[LAK on r2SCAN geometries] reduced-density amorphous InGaZnO₄ (ρ = 5.53 g cm⁻³), Zn atom (bonded to 4 O; 3.70 Å from the defect) at interstitial H (charge +1; as a hydroxyl; nearest metals Zn at 2.4 Å, Ga at 2.6 Å, Ga at 2.6 Å, In at 3.1 Å and Zn at 3.2 Å) (remark: such values missed their lab check; a learned potential made the glass): ⁶⁷Zn NMR quadrupolar coupling parameter C_Q = -21.6 MHz